Simulation summary

O4 Pb1 Zr1 (No. 88), (001) surface plane, 2 O termination above PbZr by r2SCAN => outer atoms move out from slab middle (O) -0.02 Å